{"formula": "Rb3GaF6", "sg": "P-1", "xc": "PET-MAD-S 1.6+D3(BJ) (machine-learned potential)", "formation energy [eV per atom]": -3.10}
{"formula": "tetragonal AuCu2SbSe4", "sg": "I-42m, no. 121", "xc": "LAK", "remark": "doubtful: it includes the strain energy of another functional's geometry", "formation energy [eV per atom]": -0.18}
{"formula": "monoclinic ZrHf2N4", "sg": "C2/m, no. 12", "xc": "RPA@r2SCAN", "formation energy [eV per atom]": -1.69}
{"formula": "tetragonal In5RuLu", "sg": "P4/mmm, no. 123", "xc": "HSE06", "formation energy [eV per atom]": -0.33}
{"formula": "orthorhombic AlAgNiCo", "sg": "Pmm2, no. 25", "xc": "PET-OMat-S (machine-learned potential)", "formation energy [eV per atom]": 0.01}
{"formula": "rhombohedral AlFe4VSi2", "sg": "R-3m, no. 166", "xc": "SevenNet-l3i5 (machine-learned potential)", "formation energy [eV per atom]": -0.56}
{"formula": "rhombohedral HfSH2", "sg": "R3m, no. 160", "xc": "PET-OMAD-S (machine-learned potential)", "formation energy [eV per atom]": -0.96}
{"formula": "MgCdO2", "sg": "R3m", "xc": "RPA@r2SCAN", "formation energy [eV per atom]": -2.01}
{"formula": "AgCd2GaSe4", "sg": "I-42m", "xc": "AM05", "remark": "doubtful: it includes the strain energy of another functional's geometry", "formation energy [eV per atom]": -0.50}
{"formula": "orthorhombic Al5PtMoNb", "sg": "Pmm2, no. 25", "xc": "TPSS", "remark": "doubtful: it includes the strain energy of another functional's geometry", "formation energy [eV per atom]": -0.47}
{"formula": "W2ZrTiN4", "sg": "P3m1", "xc": "vdW-DF3-opt2", "formation energy [eV per atom]": -1.03}
{"formula": "ZnNi2Cu3", "sg": "P6/mmm", "xc": "PBEsol", "formation energy [eV per atom]": 0.13}